Calculated properties

| Compound | Symmetry | Functional | Result |
|---|---|---|---|
| Sc₅Si₂ | C2/m | DFT (r2SCAN) | volumetric mass density 3.08 g/cm³; atomization energy per atom 4.67 eV/atom; density of states at the Fermi energy 0.794 per eV per atom |
| Zn₄NiY | Cmmm | DFT (r2SCAN) | volumetric mass density 7.15 g/cm³; ΔE vs. competing phases 21 meV/atom; atomization energy per atom 2.81 eV/atom; density of states at the Fermi energy 0.48 per eV per atom |